Simulation summary

When MgCd2Zn3O6 (Cm) is calculated with PET-OMat-S (machine-learned potential), the Voigt–Reuss–Hill shear modulus is 32.56 GPa and the Young's modulus (Voigt–Reuss–Hill average) is 88.94 GPa.